First-principles data

indium aluminum gallium phosphide In3AlGa2P6 in Cm | DFT (LDA) (remark: doubtful: it includes the strain energy of another functional's geometry) | excess enthalpy over a mechanical mixture of Cm InGaP2 and Cm InAlP2: 0.142 meV/atom
cesium rubidium copper antimonide Cs3Rb2CuSb2 in R-3m, neutral Cs monovacancy (VCs) (next to 4 Cs, 3 Cu, 4 Rb and 3 Sb), cell size N_atoms = 32 | DFT-PBEsol (remark: doubtful) | net μ_spin per cell: 0.190 μ_B | maximum site-projected spin moment: 0.029 μ_B
strontium palladium arsenide Sr2Pd4As3 in I-4m2, (100) surface plane, 6.4 Å slab | hybrid DFT (HSE06) | calculated band gap: 0.0 eV
barium strontium chromium oxide BaSrCrO4 in P21/m, (010) surface plane, 11.5 Å slab | hybrid DFT (HSE06) | magnetic moment per atom: 0.3 μB per atom
Pd-Pt-Cu compound Pd5PtCu4 in P2/m | DFT-PBEsol | calculated band gap: 0.0 eV
Zr-Nb-V compound ZrNb3V8 in P3m1, Fe incorporated on the vanadium sublattice (Fe_V) (site 2 of 4), substitution level 1/24 | DFT (r2SCAN) | density of electronic states g(E) within roughly 0.4 eV on either side of the Fermi level: 1.079 states/eV per atom
Ir-Cu-Zn compound Ir3CuZn4 in I4/mmm | hybrid DFT (HSE06) | E_form: -0.2 eV/atom
Ti-V-Ru-Sn compound TiVRuSn in F-43m, (110) surface plane, 6.7 Å slab | HSE12s (remark: doubtful: it includes the strain energy of another functional's geometry) | surface energy γ: 2.1 J m⁻²
V-W compound V9W in P21/m, (010) surface plane, 8.4 Å slab | MACE-MPA-0 (machine-learned potential) | surface energy γ: 2.5 J m⁻²
W2SSe3 in Imm2, neutral W interstitial, 24-atom cell | hybrid DFT (HSE06) | calculated gap between the highest occupied and lowest unoccupied levels: 0.000 eV
Y-Pd-Cu compound Y3PdCu2 in P4/mmm | DFT (r2SCAN) | volume: 21 Å³ per atom
Fe-Co-Ni compound FeCo6Ni2 in C2/m | DFT-PBEsol | E_form: 0.0 eV/atom
rubidium silver selenide RbAg3Se2 in P-3m1, neutral Se interstitial (Se_i), relative to the pure elements, supercell of 36 atoms | r2SCAN+rVV10 (remark: doubtful: it includes the strain energy of another functional's geometry) | formation enthalpy: 0.7 eV
indium copper oxide InCu3O2 in Cmce, (110) surface plane, 9.2 Å slab | vdW-DF-cx | conduction band minimum below the vacuum level: 4.1 eV
LiSb3O4Cl2(110) slab in Amm2, 5.6 Å slab | DFT (r2SCAN) (remark: doubtful: the cell's symmetry or starting geometry may have kept it from a lower structure) | surface energy γ: 0.4 J m⁻²
Pt-Ni-Cu-Al compound PtNiCuAl in Pmmm, neutral interstitial H (H_i), cell size N_atoms = 32 | SOGGA11 | density of electronic states g(E) within roughly 0.4 eV on either side of the Fermi level: 0.283 states/eV per atom